Compound  Symmetry  System  Method  Average surface energy [J m⁻²]  Mean tensile surface stress τ (in-plane average) [N/m]
TiNiGa(11-21)  No. 189  terminated by Ni over Ga and, on the other side, terminated by 2 Ni over 2 Ti  DFT (r2SCAN)  1.89  1.7